Simulation summary

* SnGe₃Se₂S₂ (space group Pm): r2SCAN (remark: doubtful: it includes the strain energy of another functional's geometry) energy of mixing from SnGe3Se4 and SnGe3S4 in the Pm structure -0.816 meV/atom